{"compound": "cyclo[CH(SiCl₃)CHCHCHCH]* on Ni/Si-terminated NiSi(111)", "method": "rev-vdW-DF2", "minimum bond length from adsorbed-species carbon to surface silicon [angstrom]": 1.91, "minimum bond length from adsorbed-species carbon to surface nickel [angstrom]": 2.15, "d_Cl–Si of the adsorbed species [angstrom]": 2.06, "d_Si–C of the adsorbed species [angstrom]": 1.87, "maximum C-C bond length within the adsorbate [angstrom]": 1.54}
{"compound": "CO adsorbate on PtSi(011) with Si termination, indexed with axes b < a < c", "method": "rev-vdW-DF2", "minimum bond length from adsorbed-species carbon to surface silicon [angstrom]": 1.84, "d_C–O of the adsorbed species [angstrom]": 1.15}
{"compound": "cyclo[CCHCHCHCH] adsorbed on Si-terminated C54-TiSi2(111) precovered with 8.8 Si per nm²", "system": "A = 1.36 nm²", "method": "rev-vdW-DF2", "minimum bond length from adsorbed-species carbon to surface silicon [angstrom]": 1.89, "maximum C-C bond length within the adsorbate [angstrom]": 1.48, "d_C–H of the adsorbed species [angstrom]": 1.09}
{"compound": "CH₂CHCH₂ surface species on a NiSi₂(111) slab with silicon termination", "method": "rev-vdW-DF2", "minimum bond length from adsorbed-species carbon to surface silicon [angstrom]": 1.94, "d_C–H of the adsorbed species [angstrom]": 1.10, "C–C bond length in the adsorbate [angstrom]": 1.55}
{"compound": "CHCHCHCCH adsorbed on Si-terminated hexagonal MoSi2(10-11)", "method": "rev-vdW-DF2", "minimum bond length from adsorbed-species carbon to surface silicon [angstrom]": 1.87, "minimum bond length from adsorbed-species carbon to surface molybdenum [angstrom]": 2.36, "maximum C–H bond distance in the adsorbate [angstrom]": 1.10, "maximum C-C bond length within the adsorbate [angstrom]": 1.53}
{"compound": "CH₂C(CH)N surface species on a CoSi₂(111) slab with silicon termination", "method": "rev-vdW-DF2", "minimum bond length from adsorbed-species carbon to surface silicon [angstrom]": 1.82, "minimum bond length from adsorbed-species carbon to surface cobalt [angstrom]": 2.16, "minimum bond length from adsorbed-species nitrogen to surface silicon [angstrom]": 1.76, "minimum bond length from adsorbed-species nitrogen to surface cobalt [angstrom]": 2.04, "maximum C–H bond distance in the adsorbate [angstrom]": 1.10, "maximum C-C bond length within the adsorbate [angstrom]": 1.48}
{"compound": "C2 on Co/Si-terminated CoSi(100) with 15.4 preadsorbed Si atoms per nm²", "system": "A = 1.17 nm²", "method": "rev-vdW-DF2", "remark": "the surface itself rearranges", "minimum bond length from adsorbed-species carbon to surface silicon [angstrom]": 1.83, "C–C bond length in the adsorbate [angstrom]": 1.45}
{"compound": "CH₃CH₂CH adsorbed on CsCl-type RuSi(110) with Ru/Si termination", "method": "rev-vdW-DF2", "minimum bond length from adsorbed-species carbon to surface silicon [angstrom]": 1.87, "minimum bond length from adsorbed-species carbon to surface ruthenium [angstrom]": 2.16, "minimum bond length from adsorbed-species hydrogen to surface ruthenium [angstrom]": 1.85, "maximum C–H bond distance in the adsorbate [angstrom]": 1.19, "C–C bond length in the adsorbate [angstrom]": 1.53}